Simulation summary

Within DFT-r2SCAN, an In atom (bonded to 6 O; 3.21 Å from the defect) at interstitial H (charge +1; as a hydroxyl; nearest metals In at 2.7 Å, In at 2.8 Å, In at 2.8 Å, In at 3.0 Å and In at 3.0 Å) in non-crystalline In-Ga oxide of metal composition In:Ga = 3:1 (remark: not checked against measurements; a learned potential made the glass; includes a lasting rearrangement of the glass; without the cell's charged background, about 0.2 eV higher per unit of positive charge; with the core hole its sign may differ) is found to have an In 1s BE shift (initial state only) vs. mean In BE of the defect-free film of -0.09 eV and a change in the atom's initial-state In 1s binding energy on introducing the defect of -0.36 eV.

Within DFT-r2SCAN, an In atom (bonded to 5 O; 3.10 Å from the defect) at an O vacancy holding one H (charge -1; as H on metal; the missing O was bonded to 3 In; nearest metals In at 1.9 Å, In at 2.0 Å, In at 2.2 Å, Zn at 3.0 Å and In at 3.1 Å) in amorphous-phase InGaZnO$_4$ (remark: not checked against measurements; a learned potential made the glass; it may ionize in a larger cell; metals trap two of the electrons, and in HSE06 such forms are almost never as stable as charge +1; without the cell's charged background, about 0.2 eV higher per unit of positive charge; with the core hole its sign may differ) is found to have an In 1s BE shift (initial state only) vs. mean In BE of the defect-free film of -0.13 eV and a change in the atom's initial-state In 1s binding energy on introducing the defect of 0.04 eV.

An In atom (bonded to 6 O; 3.47 Å from the defect) at an O vacancy (charge +2; the missing O was bonded to 3 In; nearest metals In at 2.3 Å, In at 2.4 Å, In at 2.7 Å, Ga at 3.0 Å and Zn at 3.1 Å) in amorphous In-Ga-Zn oxide (In:Ga:Zn = 4:2:3) was studied in DFT-r2SCAN (remark: not checked against measurements; a learned potential made the glass; includes a lasting rearrangement of the glass; without the cell's charged background, about 0.2 eV higher per unit of positive charge; with the core hole its sign may differ), where its In 1s BE shift (initial state only) vs. mean In BE of the defect-free film equals -0.17 eV and its change in the atom's initial-state In 1s binding energy on introducing the defect equals -0.01 eV.

Within DFT-r2SCAN, an In atom (bonded to 5 O; to 6 O without the defect; 3.76 Å from the defect) at an O vacancy (charge +2; the missing O was bonded to 2 In and 1 Ga; nearest metals In at 2.3 Å, Ga at 2.4 Å, In at 2.4 Å, In at 2.7 Å and Ga at 3.5 Å) in amorphous 2:1:1 indium-gallium-zinc oxide (remark: not checked against measurements; a learned potential made the glass; includes a lasting rearrangement of the glass; without the cell's charged background, about 0.2 eV higher per unit of positive charge; with the core hole its sign may differ) is found to have an In 1s BE shift (initial state only) vs. mean In BE of the defect-free film of 0.00 eV and a change in the atom's initial-state In 1s binding energy on introducing the defect of 0.17 eV.

An In atom (bonded to 5 O; 3.62 Å from the defect) at interstitial H (charge +1; as a hydroxyl; nearest metals In at 2.5 Å, Zn at 2.5 Å, Zn at 2.5 Å, Ga at 2.7 Å and Ga at 3.0 Å) in amorphous 3:1:2 indium-gallium-zinc oxide was studied in DFT-r2SCAN (remark: not checked against measurements; a learned potential made the glass; without the cell's charged background, about 0.2 eV higher per unit of positive charge; with the core hole its sign may differ), where its In 1s BE shift (initial state only) vs. mean In BE of the defect-free film equals 0.16 eV and its change in the atom's initial-state In 1s binding energy on introducing the defect equals -0.09 eV.

An In atom (bonded to 5 O; 3.71 Å from the defect) at an O vacancy (charge +2; the missing O was bonded to 3 In and 1 Zn; nearest metals In at 2.3 Å, In at 2.4 Å, In at 2.4 Å, Zn at 2.7 Å and Ga at 3.6 Å) in amorphous 4:1:1 indium-gallium-zinc oxide was studied in DFT-r2SCAN (remark: not checked against measurements; a learned potential made the glass; includes a lasting rearrangement of the glass; without the cell's charged background, about 0.2 eV higher per unit of positive charge; with the core hole its sign may differ), where its In 1s BE shift (initial state only) vs. mean In BE of the defect-free film equals 0.05 eV and its change in the atom's initial-state In 1s binding energy on introducing the defect equals -0.05 eV.

An In atom (bonded to 5 O; 2.78 Å from the defect) at interstitial H (charge -1; as a hydroxyl; nearest metals In at 2.6 Å, Ga at 2.7 Å, In at 2.8 Å, In at 2.9 Å and In at 2.9 Å) in amorphous 2:2:1 indium-gallium-zinc oxide was studied in DFT-r2SCAN (remark: not checked against measurements; a learned potential made the glass; the structure isn't a minimum in HSE06; metals trap two of the electrons, and in HSE06 such forms are almost never as stable as charge +1; includes a lasting rearrangement of the glass; without the cell's charged background, about 0.2 eV higher per unit of positive charge; with the core hole its sign may differ), where its In 1s BE shift (initial state only) vs. mean In BE of the defect-free film equals 0.53 eV and its change in the atom's initial-state In 1s binding energy on introducing the defect equals 0.05 eV.

An In atom (bonded to 4 O; 3.10 Å from the defect) at an O vacancy holding two H (charge 0; as two H on metals; the missing O was bonded to 2 In and 1 Ga; nearest metals Ga at 1.9 Å, In at 2.1 Å, In at 2.2 Å, Ga at 3.6 Å and In at 3.7 Å) in non-crystalline In-Ga oxide of metal composition In:Ga = 1:1 was studied in DFT-r2SCAN (remark: not checked against measurements; a learned potential made the glass; with the core hole its sign may differ), where its In 1s BE shift (initial state only) vs. mean In BE of the defect-free film equals 0.02 eV and its change in the atom's initial-state In 1s binding energy on introducing the defect equals 0.03 eV.